Simulation summary

Ba2TmCu3O6 (P4/mmm) was studied in r²SCAN, where its average self-force constant of Ba equals 94 N/m, its average self-force constant of Tm equals 164 N/m, its average self-force constant of Cu equals 229 N/m and its average self-force constant of O equals 152 N/m.
Heusler ScPd2Sn was studied in r²SCAN, where its average self-force constant of Sc equals 109 N/m, its average self-force constant of Pd equals 52 N/m and its average self-force constant of Sn equals 122 N/m.
Within r²SCAN+rVV10, Pb3SbBr3 (P21/m) is found to have an average self-force constant of Pb of 51 N/m, an average self-force constant of Sb of 90 N/m and an average self-force constant of Br of 34 N/m.
K4CdAs2 (R-3m) was studied in r²SCAN+rVV10, where its average self-force constant of K equals 25 N/m, its average self-force constant of Cd equals 104 N/m and its average self-force constant of As equals 77 N/m.
La3MgBi5 (P63/mcm) was studied in r²SCAN+rVV10, where its average self-force constant of La equals 74 N/m, its average self-force constant of Mg equals 45 N/m and its average self-force constant of Bi equals 67 N/m.
YAg2F5 (Pnma) was studied in r²SCAN, where its average self-force constant of Ag equals 53 N/m, its average self-force constant of Y equals 270 N/m and its average self-force constant of F equals 81 N/m.
Within r²SCAN, calcium indate (Cmcm) is found to have an average self-force constant of Ca of 134 N/m, an average self-force constant of In of 262 N/m and an average self-force constant of O of 163 N/m.
BaSrMnS3 (Pnma) was studied in r²SCAN+rVV10, where its average self-force constant of Ba equals 89 N/m, its average self-force constant of Sr equals 71 N/m, its average self-force constant of Mn equals 113 N/m and its average self-force constant of S equals 91 N/m.
Within r²SCAN+U, BaBi3Fe3TiO12 (R3) is found to have an average self-force constant of Ba of 140 N/m, an average self-force constant of Bi of 175 N/m, an average self-force constant of Fe of 231 N/m, an average self-force constant of Ti of 367 N/m and an average self-force constant of O of 160 N/m.
rubidium dichromate (C2/c) was studied in r²SCAN, where its average self-force constant of Rb equals 35 N/m, its average self-force constant of Cr equals 993 N/m and its average self-force constant of O equals 277 N/m.
Within r²SCAN, CaMg2Al2N4 (Cm) is found to have an average self-force constant of Ca of 106 N/m, an average self-force constant of Mg of 209 N/m, an average self-force constant of Al of 329 N/m and an average self-force constant of N of 257 N/m.
Within r²SCAN+rVV10, niobium oxytribromide (P-421m) is found to have an average self-force constant of Nb of 367 N/m, an average self-force constant of O of 226 N/m and an average self-force constant of Br of 87 N/m.